crystal, space group, case, functional, remark, result
V_O near the interface of Al2O3 with cation-terminated In0.5Ga0.5As(001), -, "0.8 Å into the amorphous Al2O3 from interface 2, the lower cation-terminated (001) face of In0.5Ga0.5As against Al2O3, at a site bonded to 1 Al + 1 Ga + 1 In", HSE06 hybrid DFT, one site in one model; this method missed its lab check, "a_iso (115In, atom with the most spin, q = -1) -51.7 MHz"
[Al(C6H16NO3)(OH)(H2O)4]³⁺ dissolved in water, -, "octahedral, singlet, ligand bound by 1 alcohol OH, protonated at alcohol O ×2, amine N and coordinated alcohol O; ligand, in any protonation state: triethanolamine", B3LYP-D4/C-PCM with no outer waters, -, bond length from Al to the ligand's alcohol OH 1.988 Å; d(Al–OH) 1.788 Å; length of the shortest Al–OH₂ bond 1.900 Å; maximum Al–O distance to coordinated water 1.952 Å
4H-SiC, P63mc, "Ni on Si's site, 4H polytype, charge 0, spin 1, on the hexagonal site of Si, about Cs symmetry, nucleus: C with 3 Si at 1.86 Å and 1 Ni at 1.95 Å, 1.95 Å from the atom with the most spin", PBEsol on HSE06 geometries, -, ¹³C isotropic hyperfine parameter a_iso 19.8 MHz; anisotropic ¹³C HFC A_aniso (A∥ = A_iso + 2A_aniso) 10.2 MHz; site spin magnetisation (Voronoi-cell integration) 0.240 electrons
gaseous PMe2(NCO), -, name: (isocyanato)dimethylphosphine, binary-encounter-Bethe (BEB) theory on Hartree-Fock orbitals with an ωB97M-V threshold, not checked against measurements, maximum total EI cross section 12.8 Å²; electron energy E_max at peak ionization cross section 78 eV
He + F system (two neutral atoms in free space), -, "lowest state found, referenced to the free atoms", scalar-relativistic r2SCAN, not checked against measurements, V(r = 0.6 Å) 24.94 eV; V(r = 0.7 Å) 16.22 eV; V(r = 0.8 Å) 11.27 eV; V(r = 0.9 Å) 7.682 eV; V(r = 1 Å) 5.073 eV; V(r = 1.1 Å) 3.302 eV
gaseous B(SH)2, -, name: bis(sulfanyl)boron, ωB97M-V//ωB97X-D3(BJ), -, E(cation//cation) − E(cation//neutral) -1.14 eV; change in anion energy upon geometry optimization from the neutral structure -0.52 eV
6-atom platinum nucleus on the clean TaC(100) surface, -, "lowest total energy among the structures sampled, no cluster-surface reaction", RPBE, the same calculation in r2SCAN+rVV10 missed its lab check, "energy per atom to break the cluster up completely into isolated adatoms on the surface 0.45 eV; E_f/atom, referenced to the bulk metal 0.23 eV; average energy per atom needed to remove all atoms of the cluster from the surface to vacuum as free atoms 4.60 eV; E_frag (4 + 2 atoms, fragments adsorbed) 0.53 eV; E_frag (3 + 3 atoms, fragments adsorbed) 0.65 eV"
bare Cu(111) surface, -, "O atom (in C5CrO5; bonded to C; one of 5 alike) of reacted Cr(CO)6 (split into C5CrO5 (on Cu) and CO (on Cu)), surface coverage 1.14 nm⁻²", RPBE ΔSCF on r2SCAN+rVV10 geometries, not checked against measurements; other products may be lower, O 1s XPS chemical shift referenced to O bonded to C in the free Cr(CO)6 molecule after addition of the adsorbate-free surface's work function -2.93 eV
gas-phase reaction GaMe2(NH2) → GaMe2 + NH2, -, -, ωB97M-V//PBE0-D3(BJ), not checked against measurements, "bond dissociation enthalpy at 298 K 390.3 kJ mol⁻¹; free energy change ΔG for the reaction at 298 K, 1 bar 344 kJ mol⁻¹; free energy change ΔG for the reaction at 500 K, 1 bar 312 kJ mol⁻¹; free energy change ΔG for the reaction at 700 K, 1 bar 280 kJ mol⁻¹"
gaseous Mo(C6H6)2, -, name: bis(benzene)molybdenum, PBE0-D3(BJ)//ωB97X-D3(BJ), not checked against measurements, VIE 5.27 eV; IE_ad 5.31 eV
bixbyite In2O3, Ia-3, "Sn on In's site, charge +1, on the In site with 6 O at 2.18 Å", r2SCAN meta-GGA, "such values missed their lab check, which had only other elements", "initial-state EB(defective) − EB(pristine) for In 3d, averaged over 6 atoms 3.4 Å from the defect center 0.43 eV; initial-state EB(defective) − EB(pristine) for In 3d, averaged over 3 atoms 3.8 Å from the defect center 0.34 eV"
amorphous oxide with a metal composition of In:Ga:Zn = 2:1:2, -, "O atom (bonded to 4 In; 3.81 Å from the defect) at an O vacancy (charge 0; the missing O was bonded to 1 In, 1 Ga and 1 Zn; nearest metals Zn at 1.7 Å, In at 1.8 Å, Ga at 2.4 Å, Zn at 2.9 Å and In at 3.2 Å)", HSE06 on r2SCAN geometries, such values missed their lab check; a learned potential made the glass, ¹⁷O quadrupolar coupling constant C_Q -3.22 MHz
the gas-phase dissociative electron attachment e⁻ + RhCl2 → RhCl⁻ + Cl, -, -, PBE0-D3(BJ)//ωB97X-D3(BJ), not checked against measurements, thermochemical threshold at 0 K 1.73 eV
Mo(110) with a terrace Cl density of 5.4 per nm², -, "etch step *MoOCl2 + *Cl → MoOCl3(g) (the Mo is an adatom, and takes Cl from the terrace), 1.12 nm² surface cell", r2SCAN+rVV10, the open-shell product is less sure, zero-point correction to the reaction energy to the separated products -0.04 eV
melt-quenched amorphous InGaZnO4 (quench rate 270 K/ps), -, "In atom (bonded to 6 O; 3.65 Å from the defect) at an O vacancy (charge +2; the missing O was bonded to 2 In and 2 Zn; nearest metals Zn at 1.6 Å, Zn at 1.9 Å, In at 2.5 Å, In at 2.6 Å and Ga at 3.0 Å)", HSE06 on r2SCAN geometries, "such values missed their lab check, which had only other elements; a learned potential made the glass; includes a lasting rearrangement of the glass", ¹¹⁵In nuclear quadrupole coupling constant (C_Q) 181 MHz
NbAs, "I4_1md, tetragonal", "freestanding (112) thin film (t = 0.68 nm), 6-atomic-layer slab, asymmetrically terminated, topmost layer Nb, 300 K, J ∥ [11-1]", RPBE on rescaled r2SCAN geometries, not checked against measurements; functionals differ widely on its moments; very sensitive to the Fermi level, width-normalized ballistic conductance at ΔEF = -0.2 eV 1.86 G₀/nm; width-normalized ballistic conductance at ΔEF = -0.1 eV 1.73 G₀/nm; width-normalized ballistic conductance at ΔEF = +0.1 eV 2.14 G₀/nm; width-normalized ballistic conductance at ΔEF = +0.2 eV 3.09 G₀/nm
gas-phase dissociative electron attachment e⁻ + nBuOH → nPr⁻ + CH2OH, -, parent molecule: 1-butanol, r2SCAN-D4//ωB97X-D3(BJ), not checked against measurements, thermochemical threshold at 0 K 3.46 eV
"monoclinic (P21/c) Hf0.5Zr0.5O2 with Gd on 3.12% of the cation sites, Ga on 3.12% of the cation sites and compensating vacancies on 1.56% of the O sites", -, "stress-free, one quasi-random Hf15Zr15GdGaO63 cell", r2SCAN meta-GGA, not checked against measurements, ΔE vs. Pca2_1 -46.9 meV per formula unit
"monoclinic ZrO2, space group P21/c", -, "lattice-matched to the polar phase's (011) plane under +2% biaxial strain, in its own preferred orientation by energy", r2SCAN+rVV10, -, β 94.2 °; cell volume normalized per cation site 33.43 Å3; half the trace of the in-plane stress tensor (tensile positive) -3.0 GPa
gas-phase dissociative ionization e⁻ + Co(acac) → Co⁺ + acac + 2 e⁻, -, acac: acetylacetonato, ωB97M-V//ωB97X-D3(BJ), not checked against measurements, thermochemical threshold at 0 K 11.15 eV
formation of the ion–neutral complex SnH2⁺ from SnH2I by electron impact in the gas phase (other products: I + 2e⁻), -, -, CCSD(T)//ωB97X-D3(BJ), not checked against measurements, thermochemical threshold at 0 K 9.38 eV
amorphous Al2O3 with 7.2 OH per nm², -, "MoO2Cl2 adsorbed on a full inhibitor layer of tris(dimethylamino)(methyl)silane (bound by SiMe(NMe2)3 + H* → SiC5H15N2* + C2H7N; 1.8 per nm²), less one molecule per cell,, 1.11 nm² cell", r2SCAN+rVV10, not checked against measurements; one patch of a glass that a learned potential made; the slab has a lower form, "molecular adsorption energy, E(surface + molecule) − E(surface) − E(molecule) -1.53 eV"
fluorite-type CoSi2, Fm-3m, Cd on Co's site, r2SCAN meta-GGA, not checked against measurements, "diagonal component of the isotropic elastic dipole tensor, P11 = P22 = P33 (positive for lattice expansion) 19.7 eV"
Σ51 (1 1 10)[1-10] symmetric tilt grain boundary in bcc Nb, -, -, PBEsol + Landauer transport, the same calculation in r2SCAN missed its lab check, ASR (area-specific resistance) 0.523 fΩ m²; R̄ 50.5 %; area-normalized Landauer conductance 0.9658 ×10¹⁵ S/m²
"methylated amorphous SiO2 (a model of SiOCH), with 2.8 Si-CH3 and 1.4 OH per nm²", -, "inhibitor layer of hexamethyldisilazane (bound by SiMe3(NHSiMe3) + H* → SiC3H9* + SiC3H11N), 1.45 nm² cell", optB88-vdW//r2SCAN+rVV10, r2SCAN+rVV10 missed its lab check on layers' densities and losses; another form might fill its gaps; one patch of a glass that a learned potential made; the slab may have a lower form, reaction energy per molecule for raising the grafting density from 0 to 0.7 nm⁻² -0.92 eV; reaction energy per molecule for raising the grafting density from 0.7 to 1.4 nm⁻² 0.33 eV
Ga + Cd system (two neutral atoms in free space), -, "lowest state found, referenced to the free atoms", scalar-relativistic MP2, not checked against measurements, V(r = 1.4 Å) 27.94 eV; V(r = 1.5 Å) 18.25 eV; V(r = 1.6 Å) 11.95 eV; V(r = 1.8 Å) 5.001 eV; V(r = 2 Å) 1.938 eV; V(r = 2.2 Å) 0.576 eV
bare W(110), -, "H2 adsorbed on a full inhibitor layer of bis(dimethylamino)dimethylsilane (bound by SiMe2(NMe2)2 → SiC4H12N* + C2H6N*; 1.3 per nm²), 1.48 nm² cell", optB88-vdW//r2SCAN+rVV10, r2SCAN+rVV10 missed its lab check on layers' densities and losses, "molecular adsorption energy, E(surface + molecule) − E(surface) − E(molecule) -0.07 eV"
single Ni atom adsorbed on a free-standing 1H-MoS2 monolayer containing one substitutional Nb at one Mo site, -, -, HSE06+rVV10 on r2SCAN+rVV10 geometries, the same calculation in r2SCAN+rVV10 missed its lab check; the path crosses beside the opening, "ETS − E_free atom for penetration through the sheet 0.33 eV; transition-state energy for passing through the sheet, relative to an adatom on the pristine sheet 2.64 eV"
"Si0.5Ge0.5(100)-(2×1), with one Cl on each dimer atom", -, "reaction Cl* + SiH2Cl2 → H* + SiHCl3, 1.22 nm² cell", rev-vdW-DF2//r2SCAN+rVV10, not checked against measurements; one random arrangement of the alloy, "reaction energy from the separated reactants to the adsorbed products -0.53 eV; ΔEr for non-interacting reactants going to non-interacting products -0.25 eV; byproduct desorption energy, E_des 0.28 eV"
single O atom inserted into amorphous Ru72B28, -, "in one cell, at the most stable site, with nearby atoms B 1.40, B 1.44, Ru 2.03 Å away, without zero-point energy", r2SCAN meta-GGA, not checked against measurements; a learned potential made the glass, "solution energy E_sol at the lowest-energy site (per atom, referenced to triplet O2 gas) -0.79 eV"
"Si(100)-(2×1), with one H on each dimer atom", -, "bis(ethylcyclopentadienyl)ruthenium adsorbed on a full inhibitor layer of butylphosphonic acid (bound by BuPO3H2 + H* → PC4H10O3* + H2; 5.1 per nm²), less one molecule per cell,, 1.18 nm² cell", HSE06-D3(BJ)//r2SCAN+rVV10, not checked against measurements, "molecular adsorption energy, E(surface + molecule) − E(surface) − E(molecule) -0.75 eV"
a-MoO3 with 4.1 OH/nm² (Mo native oxide model), -, "reaction Ru(tmm)(CO)3 → Ru(tmm)(CO)2* + CO (Ru(tmm)(CO)3 = tricarbonyl(trimethylenemethane)ruthenium) at a full inhibitor layer of (dimethylamino)trimethylsilane (bound by SiMe3(NMe2) + H* → SiC3H9* + C2H7N; 2.7 per nm²), less one molecule per cell,, surface cell area 1.46 nm², p = 10 Pa", transition-state theory on HSE06-D3(BJ)//r2SCAN+rVV10, "not checked against measurements; a structure isn't fully relaxed; from a constrained structure, not a true saddle; one patch of a glass that a learned potential made; with estimated vibrations", "log10 of the net rate per site in s⁻¹ at 150 °C, ignoring competing reactions -16.3; log10 of the net rate per site in s⁻¹ at 250 °C, ignoring competing reactions -13.3; log10 of the net rate per site in s⁻¹ at 350 °C, ignoring competing reactions -11.1"